{"compound": "Cd11In", "space_group": "No. 38", "method": "r2SCAN", "volumetric mass density [g cm⁻³]": 8.34, "E_hull (compound itself excluded from the hull) [meV atom⁻¹]": 13, "cohesive energy (E_coh) [eV/atom]": 1.17, "density of states at the Fermi level [per eV per atom]": 0.26}
{"compound": "Ge2Mn6Sn4Tb", "space_group": "No. 191", "system": "(10-11) slab", "method": "r2SCAN", "surface energy σ [J m⁻²]": 1.05}
{"compound": "FeMgO10Ti4", "space_group": "No. 38", "system": "temperature: 300", "method": "Boltzmann equation in r2SCAN", "mean ratio of phonon line width to phonon frequency at 300 K (DFT-BTE, r2SCAN) [%]": 3.20, "relative coherence contribution to the lattice thermal conductivity at 300 K (BTE, r2SCAN) [%]": 10.70}
{"compound": "La2O4Zn", "space_group": "No. 62", "method": "r2SCANh", "computed minimum direct band gap [eV]": 4.13, "computed band gap including spin-orbit coupling [eV]": 4.09, "volumetric mass density [g cm⁻³]": 5.62, "E_hull (compound itself excluded from the hull) [meV atom⁻¹]": 40}
{"compound": "CGa2Ti6", "space_group": "No. 123", "method": "r2SCAN", "B_0 [GPa]": 136}
{"compound": "β-hafnium molybdate", "method": "r2SCANh", "magnetic moment [μ_B/atom]": 0.00}
{"compound": "CuGa3Sc3", "space_group": "No. 12", "method": "r2SCAN", "ρ_ph(300 K) along the best-conducting direction (r2SCAN) [μΩ-cm]": 44.00}
{"compound": "Au5Ba", "space_group": "No. 191", "system": "(21-32) slab", "method": "r2SCAN+rVV10", "work function Φ [eV]": 3.93}